We ran PET-OMAD-S (machine-learned potential) on CuInSn2P4 (I-4, tetragonal) and found that its B0 is 71 GPa.

We ran DFT (PBEsol) on ordered Mg0.5Cd0.25Zn0.25O (P4/mmm, tetragonal) and found that its B0 is 160 GPa.